graphene (free-standing) with a six-atom, single-ring hole whose 6 rim atoms each bear one H, plus one F atom by rev-vdW-DF2 on r²SCAN+rVV10 geometries (remark: barely checked against measurements) → lowest-energy-site energy relative to adsorption on the pristine layer -1.10 eV